Calculated properties

Within r²SCAN+rVV10, C12H16CdN2S8 (C2/m) (+1.6% biaxial strain in the (010) plane) is found to have a calculated band gap of 1.60 eV.

Sc2InGaO6 (R3) was studied in PBEsol, where its calculated band gap equals 3.23 eV.

SiCl2F3I (Cmce) (1 GPa) was studied in r²SCAN+D4+SOC, where its calculated band gap equals 2.47 eV.

HfZr3STe7 (P3m1) (4.5 GPa) was studied in MGGAC, where its calculated band gap equals 0.00 eV.

NiAg2Cu4 (R3m) (15 GPa) was studied in PBEsol, where its calculated band gap equals 0.00 eV.

Sr3LaRuZnO8 (Amm2) ((100) in-plane biaxial strain of +1.6%, no out-of-plane cell relaxation) was studied in PBEsol, where its calculated band gap equals 0.49 eV.

Within GW (G₀W₀@r²SCAN), In3GaPAs3 (Cm) (-1% biaxial strain in the (001) plane) is found to have a calculated band gap of 0.66 eV.

Within evGW0@r²SCAN, Ga4BSbAs4 (Imm2) is found to have a calculated band gap of 0.76 eV.